First-principles data

rev-vdW-DF2 run on CS2 (space group Cmce), at 6 GPa finished: computed energy gap = 1.66 eV